Calculated properties

With r2SCAN with HSE06 band edges, we obtain for a substitutional silver impurity at the silicon site (AgSi) in hafnon (hafnium silicate) (remark: less sure for a partly filled d or f shell; the host's gap may be too narrow) a transition level ε(+/0) measured from the VBM of 1.21 eV, a transition level ε(+/0) measured down from the CBM of 6.03 eV, a transition level ε(0/−) measured from the VBM of 1.91 eV, a transition level ε(0/−) measured down from the CBM of 5.34 eV, a transition level ε(−/2−) measured from the VBM of 3.23 eV and a transition level ε(−/2−) measured down from the CBM of 4.01 eV. Calculations on a substitutional lithium impurity at the aluminum site (LiAl) in sapphire (alumina) (net spin 2 μB at charge +2 and 1 μB at charge +1) with DFT-HSE06 yield a transition level ε(2+/+) measured from the VBM of 0.27 eV and a transition level ε(2+/+) measured down from the CBM of 7.84 eV. With rev-vdW-DF2, we obtain for Au substitutional at the W site of freestanding single-layer 2H-WSe2 (remark: such values missed their lab check) a transition level ε(+/0) measured from the VBM of 0.34 eV. With DFT-HSE06, we obtain for B on Ge's site in alpha-quartz GeO2 (P3121) (net spin 2 μB at charge +1 and 1 μB at charge 0, in a metastable form at charge 0) (remark: the same atoms are lower as another defect) a transition level ε(+/0) measured from the VBM of 0.65 eV and a transition level ε(+/0) measured down from the CBM of 4.94 eV. Calculations on Ba on B's site in cubic BAs (F-43m) with DD-RSH-CAM (remark: this method missed its lab check) yield a transition level ε(0/−) measured from the VBM of 0.95 eV and a transition level ε(0/−) measured down from the CBM of 0.84 eV. Calculations on adsorbed N atom (N_ad) on free-standing monolayer 1T-HfSe2 with rev-vdW-DF2 (remark: the same atoms are lower as another defect; such values missed their lab check) yield a transition level ε(+/0) measured from the VBM of 0.00 eV, a transition level ε(+/0) measured down from the CBM of 0.57 eV and a CTL (+1/0) w.r.t. vacuum of -5.70 eV. With DFT-r2SCAN, we obtain for the hydrogen-sulfur pair (H_i–S_O) in monoclinic hafnium oxide (on the O site with 3 Hf neighbours at a mean 2.08 Å, net spin 1 μB at charge +2 and 0 μB at charge +1) (remark: it has rearranged away from the named sites; one charge is never the lowest (negative U); this method missed its lab check) a transition level ε(2+/+) measured from the VBM of 0.69 eV and a transition level ε(2+/+) measured down from the CBM of 3.90 eV. Calculations on the nitrogen-silicon pair (N_i–Si_Ga) in gallium nitride (in its lowest form at each charge) with DD-r2SCAN (remark: the pair may not be bound; not checked against measurements) yield a transition level ε(2+/+) measured from the VBM of 1.25 eV, a pressure coefficient of the (+2/+1) transition level relative to the valence band maximum of -11 meV/GPa and a pressure coefficient of the (+2/+1) transition level relative to the conduction band, as depth below the CBM of 48 meV/GPa. With DD-RSH-CAM + a hydrogenic model with r2SCAN's band mass, we obtain for interstitial Li in MgZnO2 (Pmc21) (an ordered alloy) (remark: a lower state may be missing; the host's gap may be too wide; this method missed its lab check) a transition level ε(+/0) measured from the VBM of 5.65 eV and a transition level ε(+/0) measured down from the CBM of 0.08 eV. With DFT-HSE06, we obtain for the vacancy-sulfur pair (VAl–SN) in aluminum nitride (in its lowest form at each charge) (remark: not checked against measurements) a transition level ε(0/−) measured from the VBM of 2.05 eV, a pressure coefficient of the (0/-1) transition level relative to the valence band maximum of 2 meV/GPa and a pressure coefficient of the (0/-1) transition level relative to the conduction band, as depth below the CBM of 42 meV/GPa. With DFT-HSE06, we obtain for a substitutional lithium impurity at the zinc site (LiZn) in cubic MgZn7Se8 (F-43m) (an ordered alloy, on the 4b site with 4 Se neighbours at a mean 2.47 Å) (remark: a charge may not be stable; the host's gap may be too narrow; not checked against measurements) a transition level ε(+/0) measured from the VBM of 0.09 eV and a transition level ε(+/0) measured down from the CBM of 2.41 eV. Calculations on the oxygen-silicon pair (O_i–Si_Y) in cubic yttrium oxide (Ia-3) (in its lowest form at each charge) with DD-r2SCAN (remark: the pair may not be bound; not checked against measurements) yield a transition level ε(−/3−) measured from the VBM of 6.10 eV, a pressure coefficient of the (-1/-3) transition level relative to the valence band maximum of 20 meV/GPa and a pressure coefficient of the (-1/-3) transition level relative to the conduction band, as depth below the CBM of 9 meV/GPa. With DFT-r2SCAN, we obtain for Pt on Ti's site in rutile TiO2 (P42/mnm) (net spin 0 μB at charge 0 and 1 μB at charge -1) (remark: depends on the cell's size; this method missed its lab check) a transition level ε(0/−) measured from the VBM of 1.99 eV and a transition level ε(0/−) measured down from the CBM of 0.23 eV. Calculations on C on O's site next to interstitial H in bixbyite In2O3 (Ia-3) (net spin 0 μB at charge +3 and 1 μB at charge +2, in a metastable form at charge +3) with DD-r2SCAN (remark: it has rearranged away from the named sites; one charge is never the lowest (negative U)) yield a transition level ε(3+/2+) measured from the VBM of 1.72 eV and a transition level ε(3+/2+) measured down from the CBM of 1.80 eV. With DFT-HSE06, we obtain for a substitutional rhenium impurity at the silicon site (ReSi) in orthorhombic silicon carbodiimide nitride (Aea2) (remark: spin-orbit coupling matters here, and is left out; less sure for a partly filled d or f shell; the host's gap may be too narrow) a transition level ε(2+/+) measured from the VBM of 0.82 eV, a transition level ε(2+/+) measured down from the CBM of 4.96 eV, a transition level ε(+/0) measured from the VBM of 2.33 eV, a transition level ε(+/0) measured down from the CBM of 3.45 eV, a transition level ε(0/−) measured from the VBM of 3.89 eV and a transition level ε(0/−) measured down from the CBM of 1.89 eV. With HSEsol, we obtain for the magnesium-arsenic pair (MgSi–AsSi) in α-quartz silica (in its lowest form at each charge) (remark: not checked against measurements) a transition level ε(0/−) measured from the VBM of 2.12 eV, a pressure coefficient of the (0/-1) transition level relative to the valence band maximum of -55 meV/GPa and a pressure coefficient of the (0/-1) transition level relative to the conduction band, as depth below the CBM of 159 meV/GPa.